DD-PBE0 on HSE06 geometries gives the Cd(Ga)-Mn(Ga) associate in wurtzite gallium nitride in P6_3mc, hexagonal (charge -1, spin 2, about Cs symmetry, nucleus: Ga with 4 N at 1.90 to 1.96 Å, 3.2 Å from the atom with the most spin, mean of 2 alike) a ⁶⁹Ga quadrupole coupling constant of -9.62 MHz and a spin density integrated over the atom's Voronoi cell of 0.013 electrons.